First-principles data

compound & space group & system & method & remark & result \\
\hline
Li₂ZnSiSe₄ & I4̄ & - & a photodiode's simulation (drift-diffusion, with HSE06's gap and AMSET on r²SCAN's bands) & for evenly absorbed light, since the calculation absorbs none & J_sat 5398.6 A/cm² \\
CoAl2O4 & Fd-3m & - & Boltzmann equation in r²SCAN & without scattering by spins & max/min LTC anisotropy at 300 K (DFT-r2SCAN + BTE) 1.00; lattice thermal conductivity along the least conductive direction at 300 K (BTE, r2SCAN) 29.04 W m-1 K-1; κ_l,avg (300 K, phonon BTE, r2SCAN) 29.04 W m-1 K-1 \\
Y₄Ga₂O & P2₁/m & (120) surface plane & r2SCAN & - & surface energy 1.05 J/m^2 \\
ScRh₂Sn₂ & P4/nmm & - & r2SCAN & - & atomic volume 20.0 Å³ per atom \\